DFT results

| Crystal | Symmetry | Method | D_calc [g/cm3] | Decomposition energy (negative if stable) [meV/atom] | Cohesive energy of the solid [eV atom⁻¹] |
|---|---|---|---|---|---|
| RaGeO3 | R-3m | DFT (r2SCAN) | 8.38 | 114 | 5.10 |